DFT results

r²SCAN+rVV10 run on free-standing h-BN monolayer with one B vacancy and one Al adatom, at 2% biaxial tensile strain, where it lands finished: Bader charge of Al = 2.48 e, m_Hirshfeld(Al) = 0.00 μB, total magnetic moment = 0 μB, minimum Al–N distance = 1.71 Å
r2SCAN meta-GGA run on alpha-Al2O3, nitrogen–nitrogen defect pair (N(O)–N(O)), charge 0 finished: atoms-in-molecules (AIM) charge of one aluminum atom 1.7 Å from the defect's center = 2.48 e, average net Bader charge of 2 aluminum atoms at a distance of 2.3 Å from the defect centre = 2.50 e, average net Bader charge of 2 aluminum atoms at a distance of 2.4 Å from the defect centre = 2.49 e, atoms-in-molecules (AIM) charge of one oxygen atom 2.4 Å from the defect's center = -1.67 e, average net Bader charge of 2 oxygen atoms at a distance of 2.5 Å from the defect centre = -1.67 e, atoms-in-molecules (AIM) charge of one oxygen atom 2.6 Å from the defect's center = -1.68 e
r²SCAN on r²SCAN+rVV10 geometries run on bare RuAl(110), surface Al atom (bonded to 6 Ru and Al, and to N and Si of the adsorbate; 0.2 Å above the adsorbate-free surface's top heavy atom) beside reacted SiH3(NEt2) (split into C4H11NSi (on Al and Ru) and 2 × H (on Ru)), coverage 1.00 per nm² (remark: other products may be lower) finished: net Bader charge of the aluminum atom in the ground state = 1.92 e, Bader charge on Al in the core-hole state, including the charge of the hole = 0.63 e
r2SCAN meta-GGA run on 4H-SiC, aluminum–vacancy defect pair (Al(Si)–V(C)), 4H polytype, charge +1, on the C site with 4 Si at 1.89 Å and the Si site with 4 C at 1.88 to 1.89 Å, atom: Al with 3 C at 1.93 Å, part of the defect (remark: the vacancy's electrons may be shared out unevenly) finished: net Bader charge on Al in the ground state = 2.15 e
r²SCAN on r²SCAN+rVV10 geometries run on pristine NiAl(110), surface Al atom (bonded to 6 Ni and 3 Al, and to O of the adsorbate; 0.2 Å above the adsorbate-free surface's top heavy atom) beside intact adsorbed N2O, coverage 1.08 per nm² (remark: at best metastable, as a reacted form is lower) finished: net Bader charge of the aluminum atom in the ground state = 1.88 e, Bader charge on Al in the core-hole state, including the charge of the hole = 0.64 e
r²SCAN on r²SCAN+rVV10 geometries run on pristine TiN(100), Al atom (bonded to O and 2 C, and to N of the surface) of intact adsorbed AlMe2(OiPr), coverage 0.86 per nm² finished: net Bader charge of the aluminum atom in the ground state = 2.35 e
r²SCAN (VASP) run on Si (Fd-3m), Si-site Al at the (111) ESF, charge 0, with its carrier, as in a heavily doped crystal finished: Bader charge of Al at the site nearest the fault plane = 1.9 e, minimum Al–Si separation for the site nearest the fault plane = 2.407 Å, off-center displacement of Al at the site closest to the fault plane = 0.00 Å, Bader charge on Al in the bulk-like region far from the fault = 1.9 e, shortest Al–Si bond length far from the fault = 2.412 Å, Al off-site displacement (far from the fault plane) = 0.01 Å
r²SCAN on r²SCAN+rVV10 geometries run on bare AlN(10-10), surface Al atom (bonded to 4 N, and to Mg of the adsorbate; 0.9 Å below the adsorbate-free surface's top heavy atom) beside intact adsorbed MgCp2, coverage 1.08 per nm² (remark: partly dissociated, with a bond stretched by over 18%) finished: net Bader charge of the aluminum atom in the ground state = 2.39 e, Bader charge on Al in the core-hole state, including the charge of the hole = 2.68 e
r2SCAN meta-GGA run on Al atom dissolved interstitially in amorphous Mo2C, relaxed from the largest voids, mean over sites (remark: a learned potential made the glass) finished: electrons lost by Al at the lowest-barrier hop's transition state (Bader analysis) = 1.67 e, atomic volume of Al from Bader analysis, saddle point of the easiest hop = 6.8 Å^3, on-site magnetic moment of aluminum at the saddle point of the lowest-activation-energy hop = 0.0 μB, first-neighbor distance of Al at the saddle of the hop with the lowest activation energy = 2.17 Å
r²SCAN on r²SCAN+rVV10 geometries run on α-quartz SiO2(0001) with a geminal silanol density of 9.7 nm⁻², Al atom (bonded to 3 Cl, and to O of the surface) of intact adsorbed AlCl3, coverage 0.70 per nm² finished: net Bader charge of the aluminum atom in the ground state = 2.41 e, Bader charge on Al in the core-hole state, including the charge of the hole = 2.65 e, number of electrons gained by the adsorbate on core-hole formation from Bader analysis, which overestimates the charge transfer = 0.13
r2SCAN meta-GGA run on beta-Si3N4, aluminum–hydrogen defect pair (Al(Si)–H(i)), charge 0, atom: Al with 4 N at 1.80 to 1.92 Å, part of the defect finished: net Bader charge on Al in the ground state = 2.42 e
r2SCAN meta-GGA run on interstitial Al atom in densified a-SiO2, charge +1, mean over cells' lowest sites (remark: the glass is a bond-switching model) finished: Bader charge of Al = 2.50 e, total magnetic moment = 0 μB